First-principles data

With rev-vdW-DF2+U, we obtain for CaBiSbTiO$_{6}$ (R3, rhombohedral) (remark: doubtful: the cell and its end members may not have kept one structure) an energy of mixing from CaBi2TiO6 and CaSb2TiO6 in the R3 structure of 19.06 meV/atom.